Formula  Space group  System  Functional  Remark  Result
Al$_5$BeMg$_9$Cu$_4$LiTe$_{20}$  No. 82  -  r2SCAN+rVV10  -  E$_{form}$ -0.70 eV atom⁻¹
LiSi$_2$P$_3$  No. 36  -  G0W0 with the Wannier-Mott model (from r2SCAN)  estimated for the indirect exciton, with the direct one at 2.52 eV, and with the binding by the Wannier-Mott model  computed optical gap E$_{opt}$ from G_0W_0 plus the Bethe-Salpeter equation 2.36 eV
Zn4Se3Cl2  I-4m2  -  r2SCAN+rVV10  -  atomic volume 22.9 Å3/atom
Ni4GeSi  Pmn21  (011) surface, no spin  DFT (r2SCAN)  -  surface energy 1.78 J m⁻²
Re$_4$MoC$_3$  No. 187  -  DFT (r2SCAN)  -  modulus of elasticity in shear 276 GPa; tensile modulus 676 GPa
CdTeO$_4$  No. 60  -  DFT (r2SCAN)  -  E$_{form}$ -1.19 eV atom⁻¹
stannite Cu2CdSiTe4  I-42m  -  DFT (r2SCAN)  -  r2SCAN electronic dielectric constant 10.76
AcP  No. 225  -  DFT (r2SCAN)  -  E$_{form}$ -1.75 eV atom⁻¹
BaZnO$_4$  No. 122  -  DFT (r2SCAN)  -  ρ$_{calc}$ 4.94 g cm⁻³; formation energy ΔE$_{cp}$ relative to the most competing phases 240 meV per atom; cohesive energy (E$_{coh}$) 3.83 eV atom⁻¹
ReN$_2$H  No. 156  -  hybrid DFT (HSE06)  -  computed bandgap 0.45 eV
Ca2SnAsS6O24  R3  -  r2SCANh  -  computed bandgap 2.48 eV
Ba2BiAlO6  Fm-3m  (311) surface  r2SCAN+rVV10  -  surface energy 1.04 J m⁻²